Calculated properties

According to HSE06, the C–H complex (C_{Si}–Hᵢ) in β-silicon nitride (charge 0, spin 1/2, about Cs symmetry, nucleus: Si with 4 N at 1.72 to 1.77 Å, 2.79 Å from the atom with the most spin, mean of 2 alike) (remark: this charge is never the stable one; the isotropic part lacks core polarization) has an isotropic part of the ²⁹Si hyperfine tensor of -2.39 MHz and an A_dip(²⁹Si) (A∥ = A_iso + 2A_dip) of -1.11 MHz.
According to r2SCAN on HSE06 geometries, Zn on Si's site in Si2N2O (Cmc21) (charge +1, spin 3/2, about C1 symmetry, nucleus: Si with 1 O at 1.61 Å and 3 N at 1.70 to 1.75 Å, 3.36 Å from the atom with the most spin, mean of 3 alike) (remark: not fully relaxed; the isotropic part lacks core polarization) has an isotropic part of the ²⁹Si hyperfine tensor of 9.21 MHz and an A_dip(²⁹Si) (A∥ = A_iso + 2A_dip) of 0.12 MHz.
At the HSE06 level, the F–F complex (F_{C}–Fᵢ) in 4H-silicon carbide (4H polytype, charge +1, spin 1/2, on the quasi-cubic site of C, about C1 symmetry, nucleus: Si with 1 F at 1.82 Å and 3 C at 1.83 to 1.86 Å, with the most spin) (remark: probably depends on the cell's size; the isotropic part lacks core polarization) shows an isotropic part of the ²⁹Si hyperfine tensor of -40.7 MHz and an A_dip(²⁹Si) (A∥ = A_iso + 2A_dip) of -17.4 MHz.
At the r2SCAN on HSE06 geometries level, As on Si's site next to interstitial F in α-quartz SiO2 (P3221) (charge -1, spin 1/2, about C1 symmetry, nucleus: Si with 4 O at 1.59 to 1.63 Å, 3.04 Å from the atom with the most spin) (remark: this charge is never the stable one; the isotropic part lacks core polarization) shows an isotropic part of the ²⁹Si hyperfine tensor of 8.61 MHz and an A_dip(²⁹Si) (A∥ = A_iso + 2A_dip) of 0.59 MHz.
According to HSE06, a Ge-vacancy complex (Ge_{Si}–V_{Si}) in silicon (charge +1, spin 1/2, about Cs symmetry, nucleus: Si with 4 Si at 2.36 Å, 5.92 Å from the atom with the most spin, mean of 2 alike) (remark: sensitive to the k-mesh; the isotropic part lacks core polarization) has an isotropic part of the ²⁹Si hyperfine tensor of -11.1 MHz and an A_dip(²⁹Si) (A∥ = A_iso + 2A_dip) of -1.85 MHz.
At the r2SCAN on HSE06 geometries level, a vacancy of Si in zinc-blende SiGe (F-43m) (an ordered alloy, charge -3, spin 1/2, about C2v symmetry, nucleus: Si with 4 Ge at 2.40 to 2.42 Å, 6.32 Å from the atom with the most spin, mean of 2 alike) (remark: the isotropic part lacks core polarization) shows an isotropic part of the ²⁹Si hyperfine tensor of -14.2 MHz and an A_dip(²⁹Si) (A∥ = A_iso + 2A_dip) of -2.21 MHz.